glassy InGaZnO₄, O atom (neighbours Zn at 1.85 Å (which has 3 O), Zn at 1.97 Å (5 O), In at 2.09 Å (5 O); 2.97 Å from the defect) at an O vacancy (charge +2; the missing O was bonded to 2 In, 1 Ga and 1 Zn; nearest metals Zn at 2.5 Å, In at 2.5 Å, Ga at 2.7 Å, In at 2.8 Å and Zn at 3.1 Å), 1 eV broadening, energy scale calibrated to ZnO's measured peak by LAK with a full core hole on r2SCAN geometries (remark: such values missed their lab check; a learned potential made the glass) => E_onset (O K-edge, σ = 0.25 Mb) 531.36 eV, normalized first moment of the O K-edge XAS spectrum over 528–548 eV 538.71 eV, X-ray absorption peak energy Ep (O K edge, 1st of 4 peaks) 533.4 eV, energy of the 2nd of 4 maxima in the oxygen K-edge X-ray absorption spectrum 536.9 eV, energy position of peak 3 of 4 in the O K-edge absorption spectrum 542.8 eV, O K-edge NEXAFS peak position (4th of 4) 546.3 eV
amorphous indium gallium zinc oxide with an atomic ratio of In:Ga:Zn = 1:3:6, O atom (neighbours Ga at 1.84 Å (which has 4 O), Zn at 2.04 Å (4 O), Zn at 2.06 Å (4 O), In at 2.20 Å (6 O); 3.68 Å from the defect) at an O vacancy (charge +2; the missing O was bonded to 2 In, 1 Ga and 1 Zn; nearest metals In at 2.0 Å, Zn at 2.2 Å, Ga at 2.3 Å, In at 2.7 Å and Zn at 3.3 Å), 1 eV broadening, energy scale calibrated to ZnO's measured peak by r2SCAN with half a core hole (remark: such values missed their lab check; a learned potential made the glass; includes a lasting rearrangement of the glass) => E_onset (O K-edge, σ = 0.25 Mb) 532.49 eV, normalized first moment of the O K-edge XAS spectrum over 528–548 eV 538.97 eV, X-ray absorption peak energy Ep (O K edge, 1st of 3 peaks) 535.0 eV, energy of the 2nd of 3 maxima in the oxygen K-edge X-ray absorption spectrum 537.6 eV, energy position of peak 3 of 3 in the O K-edge absorption spectrum 542.2 eV
glassy In₂O₃, O atom (neighbours In at 2.10 Å (which has 6 O), In at 2.12 Å (6 O), In at 2.17 Å (6 O), In at 2.21 Å (5 O)), defect-free, quenched sample 1, 1 eV broadening, energy scale calibrated to ZnO's measured peak by r2SCAN with half a core hole (remark: such values missed their lab check; a learned potential made the glass) => E_onset (O K-edge, σ = 0.25 Mb) 531.82 eV, normalized first moment of the O K-edge XAS spectrum over 528–548 eV 538.54 eV, X-ray absorption peak energy Ep (O K edge, 1st of 2 peaks) 533.9 eV, energy of the 2nd of 2 maxima in the oxygen K-edge X-ray absorption spectrum 540.6 eV
amorphous Ga2O3, O atom (neighbours Ga at 1.80 Å (which has 4 O), Ga at 1.82 Å (4 O), Ga at 2.34 Å (4 O); 3.01 Å from the defect) at an O vacancy (charge 0; the missing O was bonded to 3 Ga; nearest metals Ga at 1.1 Å, Ga at 1.7 Å, Ga at 2.6 Å, Ga at 3.1 Å and Ga at 3.5 Å), 1 eV broadening, energy scale calibrated to ZnO's measured peak by LAK with a full core hole on r2SCAN geometries (remark: such values missed their lab check; a learned potential made the glass) => E_onset (O K-edge, σ = 0.25 Mb) 531.89 eV, normalized first moment of the O K-edge XAS spectrum over 528–548 eV 538.50 eV, X-ray absorption peak energy Ep (O K edge, 1st of 3 peaks) 535.0 eV, energy of the 2nd of 3 maxima in the oxygen K-edge X-ray absorption spectrum 539.3 eV, energy position of peak 3 of 3 in the O K-edge absorption spectrum 545.1 eV
amorphous indium gallium zinc oxide with an atomic ratio of In:Ga:Zn = 10:1:1, O atom (neighbours Zn at 2.04 Å (which has 5 O), In at 2.08 Å (5 O), In at 2.09 Å (6 O)), defect-free, quenched sample 3, rearranged to a lower form, 1 eV broadening, energy scale calibrated to ZnO's measured peak by LAK with a full core hole on r2SCAN geometries (remark: such values missed their lab check; a learned potential made the glass) => E_onset (O K-edge, σ = 0.25 Mb) 530.89 eV, normalized first moment of the O K-edge XAS spectrum over 528–548 eV 538.24 eV, X-ray absorption peak energy Ep (O K edge, 1st of 2 peaks) 532.5 eV, energy of the 2nd of 2 maxima in the oxygen K-edge X-ray absorption spectrum 536.2 eV
amorphous indium gallium zinc oxide with an atomic ratio of In:Ga:Zn = 3:1:1, O atom (neighbours In at 2.01 Å (which has 5 O), In at 2.07 Å (5 O), In at 2.08 Å (6 O); 2.83 Å from the defect) at an O vacancy (charge 0; the missing O was bonded to 3 In; nearest metals In at 1.7 Å, In at 1.8 Å, In at 2.2 Å, In at 3.2 Å and Ga at 3.6 Å), 1 eV broadening, energy scale calibrated to ZnO's measured peak by r2SCAN with a full core hole (remark: such values missed their lab check; a learned potential made the glass) => E_onset (O K-edge, σ = 0.25 Mb) 531.06 eV, normalized first moment of the O K-edge XAS spectrum over 528–548 eV 538.67 eV, X-ray absorption peak energy Ep (O K edge, 1st of 4 peaks) 533.3 eV, energy of the 2nd of 4 maxima in the oxygen K-edge X-ray absorption spectrum 535.7 eV, energy position of peak 3 of 4 in the O K-edge absorption spectrum 537.9 eV, O K-edge NEXAFS peak position (4th of 4) 540.3 eV
amorphous indium gallium zinc oxide with an atomic ratio of In:Ga:Zn = 5:1:3, O atom (neighbours Zn at 2.05 Å (which has 4 O), In at 2.15 Å (6 O), In at 2.21 Å (5 O), In at 2.27 Å (6 O); 2.4 Å from the defect) at an O vacancy (charge +2; the missing O was bonded to 4 In; nearest metals In at 2.2 Å, In at 2.4 Å, In at 2.4 Å, In at 2.4 Å and Zn at 3.6 Å), 1 eV broadening, energy scale calibrated to ZnO's measured peak by r2SCAN with half a core hole (remark: such values missed their lab check; a learned potential made the glass) => E_onset (O K-edge, σ = 0.25 Mb) 531.55 eV, normalized first moment of the O K-edge XAS spectrum over 528–548 eV 538.01 eV, X-ray absorption peak energy Ep (O K edge, 1st of 4 peaks) 533.7 eV, energy of the 2nd of 4 maxima in the oxygen K-edge X-ray absorption spectrum 537.4 eV, energy position of peak 3 of 4 in the O K-edge absorption spectrum 539.3 eV, O K-edge NEXAFS peak position (4th of 4) 546.1 eV
amorphous In-Ga-Zn oxide (In:Ga:Zn = 5:1:6), O atom (neighbours Zn at 2.00 Å (which has 3 O), In at 2.09 Å (5 O), Zn at 2.17 Å (5 O), Zn at 2.19 Å (4 O); 2.9 Å from the defect) at an O vacancy (charge 0; the missing O was bonded to 2 In and 2 Zn; nearest metals In at 1.6 Å, Zn at 1.8 Å, Zn at 2.1 Å, In at 2.3 Å and Ga at 3.7 Å), 1 eV broadening, energy scale calibrated to ZnO's measured peak by r2SCAN with half a core hole (remark: such values missed their lab check; a learned potential made the glass) => E_onset (O K-edge, σ = 0.25 Mb) 530.58 eV, normalized first moment of the O K-edge XAS spectrum over 528–548 eV 538.22 eV, X-ray absorption peak energy Ep (O K edge, 1st of 4 peaks) 532.0 eV, energy of the 2nd of 4 maxima in the oxygen K-edge X-ray absorption spectrum 536.3 eV, energy position of peak 3 of 4 in the O K-edge absorption spectrum 539.1 eV, O K-edge NEXAFS peak position (4th of 4) 546.0 eV
amorphous In-Ga-Zn oxide (In:Ga:Zn = 1:3:2), O atom (neighbours Ga at 1.85 Å (which has 4 O), In at 2.14 Å (4 O), Zn at 2.14 Å (4 O), Zn at 2.16 Å (5 O); 2.4 Å from the defect) at an O vacancy (charge +2; the missing O was bonded to 1 In, 1 Ga and 2 Zn; nearest metals In at 2.4 Å, Zn at 2.5 Å, Zn at 2.8 Å, Ga at 3.0 Å and Ga at 3.3 Å), 1 eV broadening, energy scale calibrated to ZnO's measured peak by LAK with a full core hole on r2SCAN geometries (remark: such values missed their lab check; a learned potential made the glass) => E_onset (O K-edge, σ = 0.25 Mb) 532.26 eV, normalized first moment of the O K-edge XAS spectrum over 528–548 eV 538.27 eV, X-ray absorption peak energy Ep (O K edge, 1st of 4 peaks) 533.9 eV, energy of the 2nd of 4 maxima in the oxygen K-edge X-ray absorption spectrum 536.2 eV, energy position of peak 3 of 4 in the O K-edge absorption spectrum 543.4 eV, O K-edge NEXAFS peak position (4th of 4) 546.6 eV
amorphous indium-zinc oxide (1:3 In:Zn), O atom (of a hydroxyl; neighbours Zn at 2.05 Å (which has 4 O), Zn at 2.06 Å (4 O), Zn at 2.08 Å (5 O); H at 0.985 Å; 0.98 Å from the defect) at interstitial H (charge +1; as a hydroxyl; nearest metals Zn at 2.5 Å, Zn at 2.5 Å, Zn at 2.6 Å, Zn at 2.6 Å and Zn at 2.6 Å), 1 eV broadening, energy scale calibrated to ZnO's measured peak by r2SCAN with half a core hole (remark: such values missed their lab check; a learned potential made the glass; includes a lasting rearrangement of the glass) => E_onset (O K-edge, σ = 0.25 Mb) 533.83 eV, normalized first moment of the O K-edge XAS spectrum over 528–548 eV 540.20 eV, X-ray absorption peak energy Ep (O K edge, 1st of 3 peaks) 536.5 eV, energy of the 2nd of 3 maxima in the oxygen K-edge X-ray absorption spectrum 539.2 eV, energy position of peak 3 of 3 in the O K-edge absorption spectrum 544.0 eV
amorphous indium gallium zinc oxide with an atomic ratio of In:Ga:Zn = 1:2:1, O atom (neighbours Ga at 2.00 Å (which has 5 O), Zn at 2.09 Å (4 O), Ga at 2.10 Å (5 O), In at 2.10 Å (5 O)), defect-free, quenched sample 1, 1 eV broadening, energy scale calibrated to ZnO's measured peak by r2SCAN with a full core hole (remark: such values missed their lab check; a learned potential made the glass) => E_onset (O K-edge, σ = 0.25 Mb) 531.70 eV, normalized first moment of the O K-edge XAS spectrum over 528–548 eV 538.63 eV, X-ray absorption peak energy Ep (O K edge, 1st of 3 peaks) 534.0 eV, energy of the 2nd of 3 maxima in the oxygen K-edge X-ray absorption spectrum 536.2 eV, energy position of peak 3 of 3 in the O K-edge absorption spectrum 540.8 eV
amorphous In-Ga-Zn oxide (In:Ga:Zn = 1:1:4), O atom (neighbours Zn at 2.08 Å (which has 4 O), Zn at 2.12 Å (5 O), In at 2.15 Å (6 O), In at 2.18 Å (6 O)), defect-free, quenched sample 2, 1 eV broadening, energy scale calibrated to ZnO's measured peak by LAK with a full core hole on r2SCAN geometries (remark: such values missed their lab check; a learned potential made the glass) => E_onset (O K-edge, σ = 0.25 Mb) 531.43 eV, normalized first moment of the O K-edge XAS spectrum over 528–548 eV 538.20 eV, X-ray absorption peak energy Ep (O K edge, 1st of 3 peaks) 533.4 eV, energy of the 2nd of 3 maxima in the oxygen K-edge X-ray absorption spectrum 537.5 eV, energy position of peak 3 of 3 in the O K-edge absorption spectrum 540.0 eV
amorphous In-Zn oxide (In:Zn = 1:1), O atom (neighbours Zn at 1.92 Å (which has 4 O), In at 2.15 Å (6 O), In at 2.18 Å (6 O), In at 2.26 Å (6 O)), defect-free, quenched sample 4, 1 eV broadening, energy scale calibrated to ZnO's measured peak by r2SCAN with half a core hole (remark: such values missed their lab check; a learned potential made the glass) => E_onset (O K-edge, σ = 0.25 Mb) 531.76 eV, normalized first moment of the O K-edge XAS spectrum over 528–548 eV 538.75 eV, X-ray absorption peak energy Ep (O K edge, 1st of 3 peaks) 534.4 eV, energy of the 2nd of 3 maxima in the oxygen K-edge X-ray absorption spectrum 538.1 eV, energy position of peak 3 of 3 in the O K-edge absorption spectrum 541.0 eV
amorphous indium-gallium oxide (1:1 In:Ga), mean spectrum of 32 random O atoms, defect-free, 1 eV broadening, energy scale calibrated to ZnO's measured peak by r2SCAN with half a core hole (remark: such values missed their lab check; a learned potential made the glass) => E_onset (O K-edge, σ = 0.25 Mb) 531.84 eV, normalized first moment of the O K-edge XAS spectrum over 528–548 eV 538.83 eV, X-ray absorption peak energy Ep (O K edge, 1st of 2 peaks) 535.0 eV, energy of the 2nd of 2 maxima in the oxygen K-edge X-ray absorption spectrum 538.1 eV
amorphous indium gallium zinc oxide with an atomic ratio of In:Ga:Zn = 2:1:1, mean spectrum of 8 random O atoms, defect-free, quenched sample 4, 1 eV broadening, energy scale calibrated to ZnO's measured peak by LAK with a full core hole on r2SCAN geometries (remark: such values missed their lab check; a learned potential made the glass) => E_onset (O K-edge, σ = 0.25 Mb) 531.62 eV, normalized first moment of the O K-edge XAS spectrum over 528–548 eV 538.45 eV, X-ray absorption peak energy Ep (O K edge, 1st of 2 peaks) 533.3 eV, energy of the 2nd of 2 maxima in the oxygen K-edge X-ray absorption spectrum 537.7 eV
amorphous In-Ga-Zn oxide (In:Ga:Zn = 4:2:3), O atom (of a hydroxyl; neighbours Zn at 1.98 Å (which has 4 O), Zn at 2.05 Å (4 O), Zn at 2.06 Å (4 O); H at 0.989 Å; 0.99 Å from the defect) at interstitial H (charge +1; as a hydroxyl; nearest metals Zn at 2.3 Å, Zn at 2.4 Å, Zn at 2.8 Å, In at 2.9 Å and Zn at 2.9 Å), 1 eV broadening, energy scale calibrated to ZnO's measured peak by r2SCAN with half a core hole (remark: such values missed their lab check; a learned potential made the glass) => E_onset (O K-edge, σ = 0.25 Mb) 534.09 eV, normalized first moment of the O K-edge XAS spectrum over 528–548 eV 540.37 eV, X-ray energy at which the O K-edge absorption has its only peak 540.3 eV
amorphous indium gallium zinc oxide with an atomic ratio of In:Ga:Zn = 2:1:2, O atom (neighbours Ga at 1.85 Å (which has 4 O), Ga at 1.92 Å (5 O), Zn at 1.99 Å (4 O)), defect-free, quenched sample 3, 1 eV broadening, energy scale calibrated to ZnO's measured peak by r2SCAN with half a core hole (remark: such values missed their lab check; a learned potential made the glass) => E_onset (O K-edge, σ = 0.25 Mb) 532.14 eV, normalized first moment of the O K-edge XAS spectrum over 528–548 eV 539.14 eV, X-ray absorption peak energy Ep (O K edge, 1st of 4 peaks) 534.6 eV, energy of the 2nd of 4 maxima in the oxygen K-edge X-ray absorption spectrum 536.4 eV, energy position of peak 3 of 4 in the O K-edge absorption spectrum 541.1 eV, O K-edge NEXAFS peak position (4th of 4) 544.9 eV
amorphous indium gallium zinc oxide with an atomic ratio of In:Ga:Zn = 2:2:1, O atom (neighbours Ga at 1.82 Å (which has 4 O), Ga at 1.97 Å (4 O), In at 2.13 Å (6 O), Zn at 2.30 Å (5 O)), defect-free, quenched sample 4, 1 eV broadening, energy scale calibrated to ZnO's measured peak by r2SCAN with a full core hole (remark: such values missed their lab check; a learned potential made the glass) => E_onset (O K-edge, σ = 0.25 Mb) 532.63 eV, normalized first moment of the O K-edge XAS spectrum over 528–548 eV 539.06 eV, X-ray absorption peak energy Ep (O K edge, 1st of 4 peaks) 534.5 eV, energy of the 2nd of 4 maxima in the oxygen K-edge X-ray absorption spectrum 539.5 eV, energy position of peak 3 of 4 in the O K-edge absorption spectrum 543.5 eV, O K-edge NEXAFS peak position (4th of 4) 545.9 eV
amorphous indium gallium zinc oxide with an atomic ratio of In:Ga:Zn = 1:1:2, O atom (neighbours Ga at 1.80 Å (which has 4 O), Zn at 1.92 Å (4 O), In at 2.08 Å (5 O)), defect-free, quenched sample 2, 1 eV broadening, energy scale calibrated to ZnO's measured peak by r2SCAN with a full core hole (remark: such values missed their lab check; a learned potential made the glass) => E_onset (O K-edge, σ = 0.25 Mb) 532.15 eV, normalized first moment of the O K-edge XAS spectrum over 528–548 eV 538.43 eV, X-ray energy at which the O K-edge absorption has its only peak 536.7 eV